Calculated properties

r2SCAN+U gives F4FeLi2 (space group I4/mmm, #139) a mass density of 3.34 g/cm³ and a formation energy ΔE_cp relative to the most competing phases of 69 meV atom⁻¹.
r²SCAN predicts that LaRuSn (space group C2/m, #12) has a mass density of 8.22 g/cm³, a formation energy ΔE_cp relative to the most competing phases of -14 meV atom⁻¹, an atomization energy per atom of 5.12 eV atom⁻¹ and a density of states at the Fermi level of 0.39 per eV per atom.
r2SCAN+rVV10 predicts that F6FeOV (space group P2_1, #4) has a maximum local magnetic moment of 3.98 Bohr magnetons, a saturation magnetic polarisation J_s of 0.00 T and a FM stabilisation energy against the most favourable competing order of -150 meV per magnetic atom.
r2SCAN+rVV10 gives Ta4NiP (space group P4/mcc) a mass density of 14.72 g/cm³, a formation energy ΔE_cp relative to the most competing phases of 120 meV atom⁻¹, an atomization energy per atom of 7.49 eV atom⁻¹ and a density of states at the Fermi level of 0.65 per eV per atom.
GGA-PBE predicts that BaSrO2 (space group P63/mmc) has a mass density of 5.47 g/cm³ and an atomization energy per atom of 4.97 eV atom⁻¹.
r2SCAN+U gives MnScAlO4 (space group R3m) an energy gain of the lowest magnetic state found (collinear or noncollinear) over the trial's own order of 11.1 meV per magnetic atom, an energy gain of noncollinear order at fixed geometry of 14.4 meV per magnetic atom, a spin-spin angle θ_ij of the nearest noncollinear pair of 120 °, a stabilisation energy of non-collinear magnetic order with respect to the lowest-energy collinear order of 11.1 meV per magnetic atom, an energy gain of noncoplanar order over the lowest coplanar or collinear state of 0.0 meV per magnetic atom and a ΔE = E(FM) − E(lowest order, noncollinear included) of 123 meV per magnetic atom.
r²SCAN gives PaAu2 (space group P6/mmm) a calculated band gap of 0.00 eV.
r²SCAN gives Cu2H2KO10S2 (space group C2/m, #12) an enthalpy of formation of -1.29 eV atom⁻¹.